DFT results

- diamond cubic silicon (No. 227), (311) slab, hydrogen-terminated film, 13.1 Å thick: MACE-MPA-0 (machine-learned potential) γ (relative to bulk and molecular H2) 0.332 J/m2
- tin germanide SnGe5 (No. 36), (100) slab, hydrogen-terminated film, 12.3 Å thick: MACE-MPA-0 (machine-learned potential) γ (relative to bulk and molecular H2) 0.369 J/m2
- ordered Sn0.2Ge0.4Si0.4 (No. 12), (100) slab, hydrogen-terminated film, 10.1 Å thick: MACE-MPA-0 (machine-learned potential) γ (relative to bulk and molecular H2) 0.184 J/m2
- SnGe4 (I41/a), (101) surface, 9.9 Å film, hydrogen-capped: LDA (remark: doubtful: it includes the strain energy of another functional's geometry) γ (relative to bulk and molecular H2) 0.225 J/m2
- ordered Ge0.75Si0.25 (No. 122), (110) slab, hydrogen-terminated film, 11.9 Å thick: PBEsol γ (relative to bulk and molecular H2) 0.314 J/m2
- ordered Sn0.5Ge0.25Si0.25 (No. 164), (10-10) slab, hydrogen-terminated film, 3.7 Å thick: r2SCAN γ (relative to bulk and molecular H2) 0.213 J/m2
- SnGeSi4 (I-4m2), (100) surface, 8.0 Å film, hydrogen-capped: PBEsol γ (relative to bulk and molecular H2) 0.209 J/m2
- Ge3Si2C (No. 119), (100) slab, hydrogen-terminated film, 3.7 Å thick: LDA (remark: doubtful: it includes the strain energy of another functional's geometry) γ (relative to bulk and molecular H2) -0.148 J/m2
- ordered Sn0.25Ge0.75 (No. 44), (110) slab, hydrogen-terminated film, 11.9 Å thick: LDA γ (relative to bulk and molecular H2) 0.217 J/m2
- Ge2Si (No. 4), (100) slab, hydrogen-terminated film, 11.7 Å thick: LDA (remark: doubtful: it includes the strain energy of another functional's geometry) γ (relative to bulk and molecular H2) 0.258 J/m2
- Sn3Ge2Si (No. 119), (100) slab, hydrogen-terminated film, 6.5 Å thick: PBEsol γ (relative to bulk and molecular H2) 0.382 J/m2
- Si3Ge2Sn (No. 8), (010) slab, hydrogen-terminated film, 4.0 Å thick: PET-OMat-S (machine-learned potential) γ (relative to bulk and molecular H2) 0.154 J/m2
- Ge2Si5 (No. 12), (001) slab, hydrogen-terminated film, 17.6 Å thick: r2SCAN γ (relative to bulk and molecular H2) 0.171 J/m2
- ordered Ge0.8Si0.2 (No. 141), (001) slab, hydrogen-terminated film, 14.0 Å thick: r2SCAN γ (relative to bulk and molecular H2) 0.644 J/m2
- ordered Sn0.25Si0.25Ge0.5 (No. 44), (010) slab, hydrogen-terminated film, 13.6 Å thick: PBEsol γ (relative to bulk and molecular H2) 0.364 J/m2
- tin silicide Sn2Si5 (No. 12), (001) slab, hydrogen-terminated film, 9.2 Å thick: PBEsol γ (relative to bulk and molecular H2) 0.387 J/m2
- SnGe4Si (I-4m2), (100) surface, 6.1 Å film, hydrogen-capped: LAK (remark: doubtful: it includes the strain energy of another functional's geometry) γ (relative to bulk and molecular H2) 0.226 J/m2
- SiSn (I213), (001) surface, 10.7 Å film, hydrogen-capped: PET-OMat-S (machine-learned potential) γ (relative to bulk and molecular H2) 0.036 J/m2
- ordered Si0.5Ge0.5 (No. 8), (010) slab, hydrogen-terminated film, 5.9 Å thick: MACE-MPA-0 (machine-learned potential) γ (relative to bulk and molecular H2) 0.186 J/m2
- germanium (No. 96), (100) slab, hydrogen-terminated film, 8.9 Å thick: r2SCAN γ (relative to bulk and molecular H2) 0.385 J/m2
- ordered Ge0.2Si0.8 (No. 141), (101) slab, hydrogen-terminated film, 11.5 Å thick: PBEsol γ (relative to bulk and molecular H2) 0.206 J/m2
- ordered Sn0.5Ge0.5 (No. 51), (001) slab, hydrogen-terminated film, 12.3 Å thick: PET-OMat-S (machine-learned potential) γ (relative to bulk and molecular H2) 0.682 J/m2
- Ge5Si (No. 4), (100) slab, hydrogen-terminated film, 11.8 Å thick: PBEsol γ (relative to bulk and molecular H2) 0.336 J/m2